DFT results

We ran DFT-r2SCAN on orthorhombic Tm$_{2}$NpN$_{4}$ (#55) and found that its net magnetisation without the 4f contribution is 0.00 μB per formula unit.
When TmMn6Sn6 (P6/mmm) is calculated with DFT-r2SCAN, the net magnetisation without the 4f contribution is 0.00 μB per formula unit.
When Fe2HoSi2 (#139) is calculated with DFT-r2SCAN, the net magnetisation without the 4f contribution is 5 μB per formula unit, the magnetization excluding 4f moments is 0.76 T and the percentage spin polarisation at E$_{F}$ without 4f moments is 10.
We ran r2SCAN+rVV10 on rhombohedral K$_{3}$Ho$_{3}$NpS$_{8}$ (#166) and found that its net magnetisation without the 4f contribution is 0.00 μB per formula unit.